First-principles data

- Ru2GaAs (space group P21): DFT-r2SCAN net magnetic moment 0.00 μB per atom